O2RhF6 [P-1]
functional: r2SCAN+rVV10
average Bader volume per Rh atom: 9.0 Å3
average Bader volume per O atom: 13.0 Å3
average Bader volume per F atom: 14.0 Å3